Simulation summary

PBEsol+DMFT run on monoclinic Br5Cs2Fe2I (Cm, No. 8) finished: largest lasting moment of a d shell in the paramagnet = 3.827 μB, largest instantaneous moment of a d shell = 3.852 μB
DFT (LDA) run on NaMg2AlS4 (I-42m) (remark: doubtful) finished: hole mass (harmonic mean over directions) = 1.710 m_e
MVS run on tetragonal B4CO4 (I-4, No. 82), (110) face, 16.1 Å thick film finished: electron affinity = 2.35 eV
DFT (r2SCAN) run on NiTeO4 (Imma), (110) surface, 8.5 Å film (remark: not the ground state) finished: surface energy = 0.77 J/m2
hybrid DFT (HSE06) run on RaO (P63/mmc), (11-20) surface, 7.8 Å film finished: ionization energy = 2.62 eV
DFT (LDA) run on rhombohedral Cu3SeTe3Ti (R3m, No. 160), Te-site S, 1 out of 12 finished: density of states within about 0.4 eV of the Fermi level = 0.625 states/eV per atom
MACE-MPA-0+D3(BJ) (machine-learned potential) run on trigonal Al2AsBP2 (P3m1, No. 156), As-site Si (next to 4 Al), 1 out of 8 finished: substitution energy = 1.58 eV
DFT-PBEsol run on HfTi3Cr2Si4 (Amm2) finished: density = 6.260 g/cm³, mean distance to the nearest neighbour = 2.437 Å, lattice constant a = 3.597 Å, lattice constant b = 8.834 Å, lattice constant c = 8.990 Å, mean distance from Hf to its 15 nearest neighbours = 2.932 Å
DFT (r2SCAN) run on TiCoNiGa (F-43m), (110) surface, 6.1 Å film finished: density of states within about 0.2 eV of the Fermi level = 0.418 states/eV per atom, spin polarisation near the Fermi level = -2.94 %, largest spin moment on one atom = 1.074 μB
DFT-PBEsol run on tetragonal F7K2Mn2Rb (I4/mmm, No. 139), Mn-site Ga, 1 out of 4 (remark: not the ground state) finished: calculated widest gap near the Fermi level = 0.276 eV, calculated gap between filled and empty levels = 0.046 eV
DFT-PBEsol run on hexagonal LaMgSn (P63/mmc, No. 194) finished: density of states within about 0.4 eV of the Fermi level = 0.540 states/eV per atom
MS0 run on tetragonal AgLiO4S (I-4, No. 82), (100) face, 12.7 Å thick film (remark: doubtful: it includes the strain energy of another functional's geometry) finished: surface energy = 0.32 J/m2
HSE12s run on Au2Zn4Zr3, (001)-oriented film, film thickness ca. 14 Å, Miller–Bravais indices {10-11} in the hexagonal parent, Cu substitution at the outermost Zn positions finished: work function = 3.94 eV
hybrid DFT (HSE06) run on ScGe3 (Cmcm), neutral N interstitial, 32-atom cell finished: density of states within about 0.4 eV of the Fermi level = 0.262 states/eV per atom
DFT-PBEsol run on hexagonal Cu2Mg3PdY3 (P-62m, No. 189), (10-10) face, 19.2 Å thick film finished: calculated band gap = 0.00 eV
DFT (r2SCAN) run on MgBiS2Br (C2/m), (100) surface, 6.3 Å film finished: calculated smallest direct gap = 1.621 eV
r2SCAN+rVV10 run on Heusler TiPd2Sn (Fm-3m), Pt substituting for Pd, 1 in 16 finished: substitution energy = -0.22 eV
hybrid DFT (HSE06) run on tetragonal BeCu2GeTe4 (I-4, No. 82), neutral Ge interstitial, supercell size: 40 atoms, reference: pure elements (remark: doubtful: it includes the strain energy of another functional's geometry) finished: formation energy = 2.14 eV
r2SCAN+rVV10 run on palmierite-type strontium orthovanadate, Sr-site Ti (10-fold site), 1 out of 6 finished: substitution energy = 3.84 eV
r2SCAN+rVV10 run on triclinic RhSSn (P-1, No. 2), S-site Sb, 1 out of 12 finished: substitution energy = 1.35 eV
HISS run on Y4CSeS2 (P2/m), P substituting for Se, 16.7% P finished: density of states within about 0.4 eV of the Fermi level = 0.228 states/eV per atom
HISS run on orthorhombic Cu2MgS4Si (Pmn21, No. 31), Cu-site Sc, 1 out of 8 finished: net spin moment of the cell = 2 μB, largest spin moment on one atom = 0.759 μB
BEEF-vdW run on tetragonal F4KMoNaO2 (P4/nmm, No. 129), (100) face, 9.0 Å thick film (remark: doubtful: it includes the strain energy of another functional's geometry) finished: surface energy = 0.30 J/m2
DFT-PBEsol run on rhombohedral LuNaPo2 (R-3m, No. 166), (11-20) face, 4.4 Å thick film finished: electron affinity = 3.41 eV